## B12Fe5N12S5 (space group C2/m)
r2SCAN results
formation energy: -1.1 eV/atom

## chromium oxide Cr5O12 (space group R-3)
r²SCAN+U results
formation energy: -1.8 eV/atom
experimental value: Cr5O12 (Pbcn): formation enthalpy = -2935.1 kJ/mol (298 K)

## zinc niobium telluride Zn2Nb2Te5 (space group Fdd2)
r²SCAN+rVV10 results
formation energy: -0.5 eV/atom

## yttrium niobium oxide YNbO3 (space group P-1)
r2SCAN results
formation energy: -3.1 eV/atom